First-principles data

| Formula | Symmetry | Functional | Volume [A^3/atom] |
|---|---|---|---|
| NbZr2HfO8 | Amm2, #38 | PBE | 11 |